Computed values

r2SCAN run on NbPt4Rh4(110) surface [I4/mmm] finished: work function Φ = 5.09 eV
r2SCAN run on Fe2O7Sr3(010) surface [Cmcm] finished: work function Φ = 2.94 eV